First-principles data

1. Ti$_6$SnGeN$_2$ (C2/m), 2/2 superlattice: r2SCAN average bond length from Ge to its 8 closest atoms 2.674 Å, average bond length from Sn to its 8 closest atoms 2.820 Å